We ran HSE06 hybrid DFT on V_Si near the polar-face nitrided SiO<sub>2</sub>–4H-SiC interface (1.3 Å into the 4H-SiC from interface 2, the C face, (000-1), of 4H-SiC against nitrided SiO2, at a site bonded to 2 C + 2 N) (remark: one site in one model; the defect moves or rebonds away from this site) and found that its integrated spin density in charge state +1 is 1 μB, its closest N···C approach across the vacancy at charge state +1 is 1.49 angstrom and its Hirshfeld spin population of the most spin-polarized atom, C, charge state +1 is 0.43 μB. We ran r2SCAN+rVV10 on the band of the Mo-N stretch of N bonded to two C and Mo (3 modes per cell) at the reacting site after the step O-H* + Mo(NMe2)4 → O-Mo(NMe2)3* + HNMe2 on α-cristobalite SiO<sub>2</sub>(101) with a single-silanol density of 4.9 nm⁻² (1.6 nm² cell) (remark: the product may have lower forms) and found that its d<sub>avg</sub> of the bonds involved in the stretching mode is 1.935 angstrom and its Cartesian spring constant between the bonded atoms along the internuclear axis is 18.3 eV/Å². We ran PBEsol + Kubo-Greenwood on randomly placed Re atoms on Al sites in RuAl [Pm-3m] (2.8 per 100 lattice sites, or 6% of the Al sites, atoms at rest, averaged over directions) and found that its residual resistivity ρ<sub>0</sub> is 16.9 μΩ-cm and its specific residual resistivity of the defects ρ<sub>0</sub>/c is 6.0 μΩ cm per % of sites. We ran r2SCAN meta-GGA on vacancy-mediated migration of Li in Al1 Rh1 [Pm-3m] (on Rh's site, paired with a vacancy of Rh) (remark: this method missed its lab check; an upper bound) and found that its diffusion activation energy at constant vacancy concentration is 3.51 eV.